Calculated properties

surface reaction MoCl5_ads → MoCl4_ads + Cl_ads on Mo(110) with 5.3 × 10¹⁴ cm⁻² of preadsorbed NH, 1.12 nm² cell / rev-vdW-DF2 (remark: this method missed its lab check on clean surfaces' barriers; the layer rearranges into a higher form than its reference, and a lower one may exist; further bonds break past the saddle) / TS energy vs. gas-phase reactant -5.91 eV
the reaction CH3CO* → CH3* + CO* on Ru(10-11) / r2SCAN+rVV10//rev-vdW-DF2 (remark: not checked against measurements) / reaction energy E_rxn, non-interacting separate adsorbates -0.60 eV
bare (111)-oriented copper surface, O atom (bonded to C, and to Cu of the surface) of intact adsorbed CF3COOH, coverage 1.14 per nm² / r2SCAN on r2SCAN+rVV10 geometries / atoms-in-molecules (AIM) charge on O in the ground state -1.19 e / final-state partial charge on O from Bader analysis, including the charge of the core hole -0.74 e / adsorbate Bader electron gain in the core-hole state (overstates charge transfer) 0.71
low-density amorphous InGaZnO4 (5.53 g/cm³), O atom (bonded to 1 In, 1 Ga and 1 Zn; 3.00 Å from the defect) at interstitial H (charge +1; as a hydroxyl; nearest metals Zn at 2.6 Å, In at 2.7 Å, In at 2.8 Å, Ga at 3.2 Å and Ga at 3.2 Å) / LAK on r2SCAN geometries (remark: such values missed their lab check; a learned potential made the glass; includes a lasting rearrangement of the glass) / oxygen-17 quadrupolar coupling C_Q 4.84 MHz
hydrogenated amorphous silicon carbide (a-SiC:H, 42 at.% H, Si40C44H60 cell), one CH4 molecule, at one cell's lowest site, centred 2.24 Å from the nearest atom of the undisturbed glass, closest contact H to H 2.03 Å, at rest / r2SCAN+rVV10 (remark: the glass is a bond-switching model) / 7th highest harmonic frequency from the guest-only partial Hessian 1330 1/cm / 8th highest harmonic frequency from the guest-only partial Hessian 1310 1/cm / 9th highest harmonic frequency from the guest-only partial Hessian 1300 1/cm / 10th highest harmonic frequency from the guest-only partial Hessian 410 1/cm / 11th highest harmonic frequency from the guest-only partial Hessian 280 1/cm / 12th highest harmonic frequency from the guest-only partial Hessian 260 1/cm
amorphous Si4O5N2, reaction Si-N + NH3 → Si-NH2 + H-N of one molecule with one Si-N bond, at one 1.81 Å bond picked for a low transition state, with the attacked Si bonded to 2 O and 2 N, and the leaving N to 3 Si at angles of 86° and 150° to the bond / PBE0-D3(BJ) on r2SCAN+rVV10 geometries (remark: not checked against measurements; a learned potential made the glass; other bonds change too) / reactant complex energy with respect to the isolated molecule and the empty glass -0.98 eV
SiCl4 adsorbed on GaAs(110) with one OH on each top Ga and one H on each top As, coverage 0.74 per nm², intact / HSE06-D3//r2SCAN+rVV10 (remark: not checked against measurements; the surface is metastable, as it has a lower form; at best metastable, as a reacted form is lower in r2SCAN+rVV10) / adsorption energy (negative if bound) -0.71 eV
loss of one H atom from adsorbed CF3CHCHC(CF3)O to the surface, forming CF3CCHC(CF3)O* and H*, on Al-terminated CuAl2(001) (θ phase) / harmonic transition-state theory on r2SCAN+rVV10//rev-vdW-DF2 (remark: the same calculation in rev-vdW-DF2 missed its lab check on barriers; the surface itself rearranges) / lg(k_rev/s⁻¹) at 300 °C, site-normalised, unit coverages 6.7
near-interface N dangling bond back-bonded to two Ga and one Al for SiO2 on polar Al0.25Ga0.75N faces, 0.8 Å into the Al0.25Ga0.75N from interface 2, the N face, (000-1), of Al0.25Ga0.75N against SiO2, total charge 0, reaction: N• + H2 → N-H + H / HSE06 + transition-state theory with a kT/h prefactor (remark: one path at one site in one model; not checked against measurements) / decadic logarithm of the ZPVE-corrected rate constant of the reverse reaction in s⁻¹ at 125 °C 3.7 / decadic logarithm of the ZPVE-corrected rate constant of the reverse reaction in s⁻¹ at 400 °C 7.7
fourth transition state in the aqueous cleavage of the Ge-O bond of Ge(OH)3-OSiH3 (a cluster model of SiGe's oxide) by water, 3 further explicit waters, in pure water, associative path; at this point: Ge-O breaks / B3LYP-D4/C-PCM / length of the Ge–O bond to the leaving group 2.470 angstrom / imaginary frequency magnitude 69 1/cm
cubic diamond (carbon), substitutional antimony, charge +1, atom: C with 4 C at 1.51 to 1.57 Å, 2.6 Å from the defect / HSE06 ΔSCF on r2SCAN geometries (remark: such values missed their lab check) / C 1s BE shift vs. pristine crystal 1.04 eV
the reaction Ti(CH3CH(CH3)OH)(CH3CH(CH3)O)(NH)* → Ti(CH3CH(CH3)O)(NH)* + CH3CH(CH3)OH* on N/Ti-terminated TiN(100) / harmonic transition-state theory on optB88-vdW//rev-vdW-DF2 (remark: the same calculation in rev-vdW-DF2 missed its lab check on barriers) / log10(k_1/s⁻¹), forward step, T = 200 °C 9.6 / log10(k_1/s⁻¹), forward step, T = 300 °C 10.1 / log10(k_1/s⁻¹), forward step, T = 400 °C 10.4